DFT results

Calculations on the reaction AlH(Cp)* → AlH* + (Cp)* on Al/Co-terminated CoAl(110) with rev-vdW-DF2 (remark: this method puts whole depositions too far uphill) yield an energy change of the surface reaction, each species adsorbed on its own of 0.23 eV.
Calculations on the reaction IrO(MeCp)* → IrO* + (MeCp)* on Ir(211) with rev-vdW-DF2 (remark: this method missed its lab check) yield an activation barrier relative to the adsorbed reactant of 0.24 eV.
Calculations on the reactant complex of the gas-phase abstraction Pt(MeCp)(CH3)3 + H → Pt(MeCp)(CH2)(CH3)2 + H2 (multiplicity: doublet) with PBE0-D3(BJ)//ωB97X-D3(BJ) (remark: not checked against measurements) yield an enthalpy minus the summed enthalpies of the isolated reactants, all at 298 K of -1.3 kJ mol⁻¹.
Calculations on ZrCuSiP (P4/nmm) (structure optimized with r2SCAN) with r2SCAN+SOC yield a G/A (ballistic) across (001) of 0.151 ×10¹⁵ S/m², a G/A (ballistic) across (100) of 0.277 ×10¹⁵ S/m², a G/A (ballistic) across (110) of 0.244 ×10¹⁵ S/m², a G/A (ballistic) across (101) of 0.267 ×10¹⁵ S/m² and a G/A (ballistic) across (111) of 0.241 ×10¹⁵ S/m².
With DD-PBE0, we obtain for interstitial H in non-crystalline In-Zn oxide of metal ratio In:Zn = 1:1 (162-atom cell, configuration 4, Fermi energy at the conduction band edge, ½H2 reference) (remark: a learned potential made the glass; the activation energy is too high, to judge by measurements; corrected for the glass's own relaxation) an E_form,min + E_mig (long-range), charge +1 of 0.24 eV.
Calculations on the Ar + V system (two neutral atoms in free space) (different orbitals for different spins, lowest state found) with scalar-relativistic r2SCAN yield an expectation value of the S² operator with the atoms 1.1 Å apart of 8.76, an expectation value of the S² operator with the atoms 1.2 Å apart of 3.76, an expectation value of the S² operator with the atoms 1.3 Å apart of 8.76, an expectation value of the S² operator with the atoms 1.4 Å apart of 8.76, an expectation value of the S² operator with the atoms 1.5 Å apart of 8.76 and an expectation value of the S² operator with the atoms 1.6 Å apart of 8.76.
With LAK on r2SCAN geometries, we obtain for an H atom (of a hydroxyl; nearest O at 0.992 and 1.69 Å; its O has Ga at 1.93 Å (which has 3 O), In at 2.62 Å (6 O)) at interstitial H (charge -1; as a hydroxyl; nearest metals Ga at 2.2 Å, Zn at 2.3 Å, Ga at 2.7 Å, Ga at 2.7 Å and In at 3.0 Å) in InGaZnO4 in the amorphous phase (remark: such values missed their lab check, which had only other elements; a learned potential made the glass; metals trap two of the electrons, and in HSE06 such forms are almost never as stable as charge +1) a ²H quadrupole coupling constant C_Q of 0.214 MHz and an asymmetry parameter η of the electric field gradient tensor of 0.07.
Calculations on C14 Laves phase Mg2Cu3Si with LAK (remark: not checked against measurements) yield a G/A (ballistic) across (0001) of 0.654 ×10¹⁵ S/m², a G/A (ballistic) across (10-10) of 0.397 ×10¹⁵ S/m², a G/A (ballistic) across (11-20) of 0.415 ×10¹⁵ S/m², a G/A (ballistic) across (10-11) of 0.484 ×10¹⁵ S/m² and an average Sharvin conductance per unit area over all plane orientations of 0.512 ×10¹⁵ S/m².
With ωB97M-V//r2SCAN+rVV10, we obtain for RuCpEt(CO)2 adsorbed on hydroxylated α-Al2O3(0001), with 15.3 bridging OH per nm² (associative (non-dissociative) adsorption at 0.73 nm⁻²) (remark: not checked against measurements) an electronic adsorption energy ΔE_ads, exothermic negative of -0.90 eV.
Calculations on HfCl4 adsorbed on a full inhibitor layer of butanethiol (bound by BuSH → C4H9S* + ½ H2; 6.1 per nm²) on bare Co(0001) (1.47 nm² cell) with optB88-vdW//r2SCAN+rVV10 (remark: not checked against measurements) yield an adsorption energy of the intact molecule, negative when bound of -0.40 eV.
With transition-state theory on r2SCAN+rVV10 (no better than guessing on published processes), we obtain for the initial uptake of bis(ethylcyclopentadienyl)ruthenium after the inhibitor acetylacetone (enol) (100 Pa; a layer with a one-molecule gap in each cell wherever it stays) on bare Mo(110) versus methylated amorphous SiO2 (a model of SiOCH), with 2.8 Si-CH3 and 1.4 OH per nm² (precursor pressure at the surface 10 Pa) (remark: this method missed its lab check on sticking probabilities; first steps on ideal surfaces, not a film's selectivity; one patch of a glass that a learned potential made; the limits are for a further step that takes 1 s or no time; the slab may have a lower form; this approach missed its lab check on selectivity; uptake on Mo(110) may be too high; uptake on SiOCH may be too high) a lower bound on the uptake rate on Mo(110) relative to that on SiOCH at 150 °C, as log10 of 7.1 and a maximum log10 ratio of uptake rates, Mo(110) over SiOCH, at 150 °C (upper bound) of 11.0.
Calculations on an N atom (bonded to 2 C and Hf, and to Si of the surface) of intact adsorbed Hf(NEtMe)4 on dehydrated amorphous SiO2 with strained, exposed Si sites and 1.4 free OH/nm² (0.69 nm⁻² coverage) with HSE06 ΔSCF on r2SCAN+rVV10 geometries (remark: not checked against measurements; one small patch, and a learned potential made the glass; the surface is metastable, as it has a lower form; at best metastable, as a reacted form is lower) yield a N 1s binding energy shift vs. N bound to 2 C and Hf in gaseous TEMAH of 2.12 eV.